r²SCAN ΔSCF on HSE06 geometries run on o-phase Hf0.5Zr0.5O2(100) on an amorphous SiO2 layer, added F atom (bonded to 1 Zr at 2.05 Å and 1 Hf at 2.14 Å with an angle of 132°; 0.4 Å into the orthorhombic Hf0.5Zr0.5O2 from the interface) at an O vacancy with added 2 F (charge 0; at the interface) in a stack (remark: atoms' shifts narrowly missed their lab check; one small model of the interface; the alloy is an ordered stand-in) finished: core-level F 1s binding energy (from the valence band maximum of orthorhombic Hf0.5Zr0.5O2, calibrated to one measured line) = 682.92 eV
PBEsol ΔSCF on r²SCAN+rVV10 geometries run on hydroxylated monoclinic HfO2(-111), with 2.3 terminal OH, 2.3 bridging OH and 2.3 H2O per nm², F atom (in C4F5; bonded to C; F-C 1.36 Å; one of 3 alike) of reacted hexafluorobutadiene (split into F (on Hf) and C4F5 (on O)), coverage 0.76 per nm² (remark: its lab check passed, but had no case like this; other products may be lower) finished: core-level F 1s binding energy (from the vacuum level of the adsorbate-free surface, calibrated to one measured line) = 691.67 eV
HSE06 ΔSCF on r²SCAN+rVV10 geometries run on bare bixbyite In2O3(111), F atom (bonded to 2 In of the surface) of reacted XeF2 (split into FXe (on O) and F (on In)), coverage 0.56 per nm² (remark: its lab check passed, but had no case like this; other products may be lower) finished: core-level F 1s binding energy (from the vacuum level of the adsorbate-free surface, calibrated to one measured line) = 688.53 eV
HSE06 ΔSCF on r²SCAN+rVV10 geometries run on bare r-SnO2(110) (rutile phase), F atom (bonded to Sn of the surface) of reacted MoF6 (split into F5Mo (on O and Sn) and F (on Sn)), adsorbate coverage of 0.78 per nm² (remark: its lab check passed, but had no case like this; other products may be lower) finished: core-level F 1s binding energy (from the vacuum level of the adsorbate-free surface, calibrated to one measured line) = 689.73 eV
PBEsol ΔSCF on r²SCAN+rVV10 geometries run on bare Ir(111) slab, F atom (in F5W; bonded to W; F-W 1.89 Å) of the adsorbed product of the step WF6 → WF5* + F*, adsorbate coverage of 0.98 per nm² (remark: its lab check passed, but had no case like this; the product may have lower forms; a charge-transfer final state, so the main line may lie higher) finished: core-level F 1s binding energy (from the Fermi level, calibrated to one measured line) = 683.29 eV
r²SCAN ΔSCF on HSE06+D3(BJ) geometries run on 1L MoS2 covered by amorphous SiO2, added F atom (bonded to 1 H at 1.08 Å; 1.3 Å into the amorphous SiO2 from the interface) at an S vacancy with added 2 F (charge -1; spin moment 1 μB; 0.7 Å into the monolayer MoS2 from the interface) in a stack (remark: atoms' shifts narrowly missed their lab check; one small model of the interface; the mean of any spin-split line; includes a wider rearrangement of the stack; atoms move off their sites) finished: core-level F 1s binding energy (from the valence band maximum of monolayer MoS2, calibrated to one measured line) = 682.54 eV
PBEsol ΔSCF on r²SCAN+rVV10 geometries run on amorphous Al2O3 with 7.2 F per nm², F atom (bonded to C, and to Al of the surface) of intact adsorbed hexafluorobutadiene, coverage 0.90 per nm² (remark: its lab check passed, but had no case like this; one small patch, and a learned potential made the glass; the surface is metastable, as it has a lower form) finished: core-level F 1s binding energy (from the vacuum level of the adsorbate-free surface, calibrated to one measured line) = 694.62 eV
r²SCAN ΔSCF on HSE06 geometries run on HfO2/Si(001) stack, added F atom (bonded to 1 Si at 1.67 Å and 1 Hf at 2.66 Å with an angle of 119°; 0.5 Å into the amorphous HfO2 from the interface) at an O vacancy with added F (charge +1; 0.5 Å into the amorphous HfO2 from the interface) in a stack (remark: atoms' shifts narrowly missed their lab check; one small model of the interface) finished: core-level F 1s binding energy (from the valence band maximum of Si, calibrated to one measured line) = 686.35 eV
r²SCAN ΔSCF on r²SCAN+rVV10 geometries run on AlN(10-10), with one F on each top Al and one H on each top N, surface F atom (bonded to Si of the adsorbate; accepting an H bond from N; 0.9 Å above the adsorbate-free surface's top heavy atom) beside reacted SiH2Cl2 (split into ClFH2Si (with F from the slab, with no bond to the surface) and Cl (on Al)), coverage 1.08 per nm² (remark: its lab check passed, but had no case like this; other products may be lower) finished: core-level F 1s binding energy (from the vacuum level of the adsorbate-free surface, calibrated to one measured line) = 692.96 eV
PBEsol ΔSCF on r²SCAN+rVV10 geometries run on β-Si3N4(0001) with 6.0 F and 6.0 NH per nm², surface F atom (bonded to Zr of the adsorbate; accepting 3 H bonds from N; 0.4 Å above the adsorbate-free surface's top heavy atom) beside reacted Zr(NMe2)4 (split into C6H18FN3Zr (with F from the slab, with no bond to the surface) and C2H6N (on Si)), coverage 0.67 per nm² (remark: its lab check passed, but had no case like this; other products may be lower) finished: core-level F 1s binding energy (from the vacuum level of the adsorbate-free surface, calibrated to one measured line) = 689.65 eV
HSE06 ΔSCF on r²SCAN+rVV10 geometries run on germanium (100) surface (2×1) whose dimers each carry one hydrogen atom and one OH group, with all the groups on the same side of the row, F atom (in F5W; bonded to W) of the adsorbed product of the step O-H* + WF6 → O-WF5* + HF, adsorbate coverage of 0.78 per nm² (remark: its lab check passed, but had no case like this; the product may have lower forms; less sure, as electrons probably drifted into a level that the hole pulls down) finished: core-level F 1s binding energy (from the vacuum level of the adsorbate-free surface, calibrated to one measured line) = 689.63 eV
HSE06 ΔSCF on r²SCAN+rVV10 geometries run on clean wurtzite ZnO(10-10), F atom (bonded to 3 Zn of the surface) of reacted MoF6 (split into F5MoO (with O from the slab, on Zn) and F (on Zn)), adsorbate coverage of 0.75 per nm² (remark: its lab check passed, but had no case like this; other products may be lower) finished: core-level F 1s binding energy (from the vacuum level of the adsorbate-free surface, calibrated to one measured line) = 690.25 eV